When Hf (space group Cmcm, no. 63) is calculated with GGA-PBEsol, the average DOS within approximately ±0.4 eV of the Fermi level is 0.881 states/eV per atom, the direction-averaged Drude plasma frequency is 4.257 eV and the ⟨ρλ⟩ (orientational average) is 13.52 10⁻¹⁶ Ω m².
When a neutral Ta monovacancy (VTa) in TaMoS4 (space group P-6m2, no. 187) (24-atom cell) is calculated with GGA-PBEsol, the average DOS within approximately ±0.4 eV of the Fermi level is 0.274 states/eV per atom.
When a substitutional Ga impurity at the Si site (GaSi) (site 5 of 7) in MoSi7C8 (space group R3m, no. 160) (14.3% Ga) is calculated with r²SCAN (remark: doubtful: the average over energy may be far from the value at the Fermi level itself, and can even change the other way), the average DOS within approximately ±0.4 eV of the Fermi level is 0.104 states/eV per atom.
We ran rSCAN on a substitutional Bi impurity at the Ti site (BiTi) (site 2 of 2) in TaNbTiN3 (space group P-6m2, no. 187) (25% Bi) and found that its average DOS within approximately ±0.4 eV of the Fermi level is 0.391 states/eV per atom.